We ran DFT-PBEsol on Ca<sub>6</sub>SSe<sub>4</sub>Te in C2/m (remark: doubtful) and found that its CBM effective mass is 0.37 m₀. When Al<sub>3</sub>Co<sub>2</sub>Ru in P4/mmm is calculated with DFT-HSE06, the density of states within about 0.2 eV of the Fermi energy is 0.232 states/eV per atom. We ran DFT-r2SCAN on InPdRhY in F-43m and found that its density of states within about 0.2 eV of the Fermi energy is 0.644 states/eV per atom, its Fermi-surface average of v<sub>F</sub> is 5.076 10⁵ m/s, its Drude ħω_p (rms average over x, y and z) is 5.418 eV and its mean ρ<sub>0</sub> × λ over crystal directions is 10.17 10⁻¹⁶ Ω m². When Ge<sub>3</sub>SiTi<sub>2</sub> in P3m1 (same cell size and shape as Sn<sub>2</sub>SiGe<sub>3</sub>) is calculated with DFT-HSE06, the theoretical lowest direct bandgap is 1.002 eV. When NbP<sub>2</sub> in C2/m (-1% isotropic strain within the (001) plane) is calculated with PET-OMat-S (machine-learned potential), the strain energy is 2.808 meV atom⁻¹ and the mean in-plane stress σ<sub>∥</sub> (positive = tensile) is -2.611 GPa. When CsNi<sub>2</sub>O<sub>4</sub>Rb<sub>3</sub> in Amm2 is calculated with DFT-PBEsol, the enthalpy of formation is -1.12 eV atom⁻¹. When Ruddlesden-Popper Ba<sub>2</sub>O<sub>4</sub>Zr in I4/mmm is calculated with DFT-HSE06, the theoretical energy gap is 4.62 eV. When Cr<sub>2</sub>Hf in Fd-3m is calculated with MS2, the theoretical energy gap is 0.00 eV.